Calculated properties

Within r2SCAN+rVV10 with HSE06 band edges, Pm-3m MgAu(110) on I-4 InPS4(100) (remark: this method failed a lab check: a barrier's change between two metals on one substrate) is found to have an electron barrier of 1.67 eV and a hole barrier of 1.80 eV.

Within r2SCAN+rVV10 with HSE06 band edges, Fm-3m ZrN(100) on Immm K2PtS2(013), fit 2 (remark: this method failed a lab check: a barrier's change between two metals on one substrate) is found to have an electron barrier of 0.434 eV and a hole barrier of 1.97 eV.

Within r2SCAN with hybrid band edges, amorphous Si0.8B0.2O1.38N0.35 on GaN (remark: a learned potential made the glass; this method failed a lab check: barrier for electrons) is found to have an electron barrier of 3.94 eV.

Within r2SCAN+rVV10 with HSE06 band edges, Pm-3m Ni3Ge(111) on I-42d SiO2(101) (remark: this method failed a lab check: a barrier's change between two metals on one substrate) is found to have an electron barrier of 3.66 eV and a hole barrier of 4.16 eV.

a cubic YPd3 (111)/hexagonal MoSe2 (0001) stack was studied in r2SCAN+rVV10 with HSE06 band edges (remark: this method failed a lab check: a barrier's change between two metals on one substrate), where its electron barrier equals 0.468 eV and its hole barrier equals 0.934 eV.

a monoclinic CuAl (11-2)/tetragonal ZrO2 (100) stack, fit 2 was studied in r2SCAN+rVV10 with HSE06 band edges (remark: this method failed a lab check: a barrier's change between two metals on one substrate), where its electron barrier equals 0.738 eV and its hole barrier equals 4.95 eV.

Within r2SCAN+rVV10 with HSE06 band edges, a cubic Pt (111)/monoclinic GdNbO4 (110) stack (remark: this method failed a lab check: a barrier's change between two metals on one substrate; 4f levels left out) is found to have an electron barrier of 2.89 eV and a hole barrier of 2.29 eV.

Within r2SCAN with HSE06 band edges, Er in contact with CdZnTe2 (110) (remark: this method failed a lab check: a barrier's change between two contacts on one III–V crystal; this method failed a lab check: a barrier's change between two nitrides or other such compounds on Si or Ge; 4f levels left out) is found to have an electron barrier of 0.154 eV and a hole barrier of 1.32 eV.